DFT results

PBEsol predicts that MgLa3Y2 (P4/mmm) (+1.5% uniaxial deformation along [110], cell otherwise fixed) has a lowest optical phonon at the zone centre (negative if imaginary) of 50.22 cm⁻¹. r2SCAN predicts that LaYCo (Immm) (+1.6% uniaxial deformation along [100], cell otherwise fixed) has a lowest optical phonon at the zone centre (negative if imaginary) of 50.94 cm⁻¹. PET-OMat-S (machine-learned potential) predicts that Hf2TiInC (P4/mmm) has a lowest optical phonon at the zone centre (negative if imaginary) of 122.5 cm⁻¹. PBEsol gives Pb2BO3Br (P321) a lowest optical phonon at the zone centre (negative if imaginary) of 62.12 cm⁻¹, a mean electronic relative permittivity of 4.475, a mean lattice thermal conductivity at 300 K of 0.826 W/(m K), a lattice thermal conductivity across the c axis at 300 K of 0.969 W/(m K), a lattice thermal conductivity along the c axis at 300 K of 0.541 W/(m K) and a mean lattice thermal conductivity at 300 K with a single isotope of each element of 0.838 W/(m K).